Simulation summary

An O atom (bonded to 4 Zn at 1.92 to 2.20 Å) in In-Zn-O in the amorphous phase (In:Zn at. ratio 1:2) (defect-free, quenched sample 3) was studied in HSE06 on r2SCAN geometries (remark: such values missed their lab check; a learned potential made the glass), where its ¹⁷O C_Q equals 2.22 MHz.

An O atom (bonded to 4 In at 2.08 to 2.28 Å) in amorphous phase of In-Ga-Zn-O with 10:1:1 cation stoichiometry (defect-free, quenched sample 7) was studied in HSE06 on r2SCAN geometries (remark: such values missed their lab check; a learned potential made the glass), where its ¹⁷O C_Q equals -1.44 MHz.

Within HSE06 on r2SCAN geometries, an O atom (bonded to 3 In; to 4 In without the defect; 2.56 Å from the defect) at an O vacancy holding one H (charge +1; as H on metal; the missing O was bonded to 4 In; nearest metals In at 2.0 Å, In at 2.1 Å, In at 2.2 Å, In at 2.9 Å and In at 3.5 Å) in amorphous In2O3 (remark: such values missed their lab check; a learned potential made the glass) is found to have a ¹⁷O C_Q of 4.68 MHz.

Within HSE06 on r2SCAN geometries, an O atom (bonded to 1 In and 2 Ga at 1.87 to 2.10 Å) in amorphous phase of In-Ga-Zn-O with 1:4:1 cation stoichiometry (defect-free, quenched sample 8) (remark: such values missed their lab check; a learned potential made the glass) is found to have a ¹⁷O C_Q of 3.54 MHz.

Within HSE06 on r2SCAN geometries, an O atom (bonded to 2 In and 2 Ga; 3.54 Å from the defect) at interstitial H (charge +1; as a hydroxyl; nearest metals Zn at 2.4 Å, Zn at 2.5 Å, In at 2.5 Å, Ga at 2.7 Å and In at 2.7 Å) in amorphous phase of In-Ga-Zn-O with 2:1:3 cation stoichiometry (remark: such values missed their lab check; a learned potential made the glass; includes a lasting rearrangement of the glass) is found to have a ¹⁷O C_Q of 3.00 MHz.

An O atom (bonded to 3 Ga; 3.43 Å from the defect) at an O vacancy holding one H (charge +1; as H on metal; the missing O was bonded to 2 Ga and 2 Zn; nearest metals Zn at 1.9 Å, Ga at 1.9 Å, Zn at 2.4 Å, Ga at 2.4 Å and Zn at 3.4 Å) in amorphous Ga-Zn oxide (Ga:Zn = 2:1) was studied in HSE06 on r2SCAN geometries (remark: such values missed their lab check; a learned potential made the glass), where its ¹⁷O C_Q equals 4.64 MHz.

An O atom (bonded to 4 In; 3.08 Å from the defect) at interstitial H (charge +1; as a hydroxyl; nearest metals In at 2.5 Å, In at 2.6 Å, In at 2.7 Å, In at 2.8 Å and Zn at 2.9 Å) in In-Zn-O in the amorphous phase (In:Zn at. ratio 5:1) was studied in r2SCAN (remark: such values missed their lab check; a learned potential made the glass), where its ¹⁷O C_Q equals -1.47 MHz and its asymmetry parameter of the nuclear quadrupole interaction equals 0.50.

An O atom (bonded to 1 Ga and 2 Zn; 2.40 Å from the defect) at an O vacancy holding two H (charge 0; as two H on metals; the missing O was bonded to 2 Ga and 1 Zn; nearest metals Ga at 1.8 Å, Ga at 1.9 Å, Zn at 2.4 Å, Zn at 2.6 Å and Ga at 3.4 Å) in amorphous Ga-Zn oxide (Ga:Zn = 1:1) was studied in LAK on r2SCAN geometries (remark: such values missed their lab check; a learned potential made the glass; includes a lasting rearrangement of the glass), where its ¹⁷O C_Q equals 3.13 MHz.

Within HSE06 on r2SCAN geometries, an O atom (bonded to 1 In and 3 Zn; 3.15 Å from the defect) at an O vacancy (charge 0; the missing O was bonded to 1 In and 3 Zn; nearest metals In at 1.9 Å, Zn at 2.0 Å, Zn at 2.3 Å, Zn at 2.4 Å and In at 2.9 Å) in In-Zn-O in the amorphous phase (In:Zn at. ratio 1:1) (remark: such values missed their lab check; a learned potential made the glass; it may ionize in a larger cell) is found to have a ¹⁷O C_Q of -1.81 MHz.

An O atom (bonded to 3 In and 1 Zn; 3.36 Å from the defect) at interstitial H (charge +1; as a hydroxyl; nearest metals Zn at 2.5 Å, Ga at 2.6 Å, In at 2.6 Å, In at 2.7 Å and In at 2.7 Å) in amorphous phase of In-Ga-Zn-O with 2:3:1 cation stoichiometry was studied in r2SCAN (remark: such values missed their lab check; a learned potential made the glass), where its ¹⁷O C_Q equals -2.52 MHz and its asymmetry parameter of the nuclear quadrupole interaction equals 0.39.

An O atom (bonded to 1 In and 2 Ga; 3.82 Å from the defect) at an O vacancy holding one H (charge -1; as H on metal; the missing O was bonded to 1 In, 1 Ga and 1 Zn; nearest metals Zn at 1.7 Å, Ga at 1.9 Å, In at 2.6 Å, Ga at 3.0 Å and Ga at 3.4 Å) in amorphous phase of In-Ga-Zn-O with 1:2:1 cation stoichiometry was studied in LAK on r2SCAN geometries (remark: such values missed their lab check; a learned potential made the glass; it may ionize in a larger cell; metals trap two of the electrons, and in HSE06 such forms are almost never as stable as charge +1), where its ¹⁷O C_Q equals 5.40 MHz.

An O atom (bonded to 3 In and 1 Ga; 2.47 Å from the defect) at interstitial H (charge +1; as a hydroxyl; nearest metals Ga at 2.5 Å, In at 2.5 Å, In at 2.6 Å, In at 2.6 Å and In at 3.1 Å) in amorphous In-Ga oxide (In:Ga = 3:1) was studied in HSE06 on r2SCAN geometries (remark: such values missed their lab check; a learned potential made the glass), where its ¹⁷O C_Q equals -2.85 MHz.

An O atom (bonded to 4 In; 2.51 Å from the defect) at interstitial H (charge -1; as H on metal; nearest metals In at 1.9 Å, In at 2.2 Å, In at 2.7 Å, In at 2.8 Å and Ga at 2.9 Å) in amorphous phase of In-Ga-Zn-O with 3:2:1 cation stoichiometry was studied in HSE06 on r2SCAN geometries (remark: such values missed their lab check; a learned potential made the glass; usually not the lowest form at this charge), where its ¹⁷O C_Q equals 2.69 MHz.

An O atom (bonded to 1 In and 2 Ga; to 2 In and 2 Ga without the defect; 2.55 Å from the defect) at an O vacancy holding one H (charge +1; as H on metal; the missing O was bonded to 3 In and 1 Ga; nearest metals In at 2.0 Å, In at 2.1 Å, Ga at 2.4 Å, In at 2.6 Å and In at 3.8 Å) in In-Ga-O in the amorphous phase (In:Ga at. ratio 1:1) was studied in LAK on r2SCAN geometries (remark: such values missed their lab check; a learned potential made the glass), where its ¹⁷O C_Q equals -3.44 MHz.

Within r2SCAN, an O atom (bonded to 3 Ga; 3.89 Å from the defect) at an O vacancy (charge +2; the missing O was bonded to 3 Ga; nearest metals Ga at 1.9 Å, Ga at 2.2 Å, Ga at 2.8 Å, Ga at 3.0 Å and Ga at 3.3 Å) in In-Ga-O in the amorphous phase (In:Ga at. ratio 1:5) (remark: such values missed their lab check; a learned potential made the glass; includes a lasting rearrangement of the glass; the sign means little, as η is near 1) is found to have a ¹⁷O C_Q of 5.15 MHz and an asymmetry parameter of the nuclear quadrupole interaction of 0.93.

An O atom (bonded to 2 In and 1 Zn; 3.43 Å from the defect) at an O vacancy holding one H (charge -1; as H on metal; the missing O was bonded to 1 Ga and 2 Zn; nearest metals Zn at 1.6 Å, Ga at 1.7 Å, Zn at 2.1 Å, Zn at 3.2 Å and Ga at 3.3 Å) in amorphous In-Ga-Zn oxide (In:Ga:Zn = 1:1:2) was studied in LAK on r2SCAN geometries (remark: such values missed their lab check; a learned potential made the glass; it may ionize in a larger cell; metals trap two of the electrons, and in HSE06 such forms are almost never as stable as charge +1), where its ¹⁷O C_Q equals 4.75 MHz.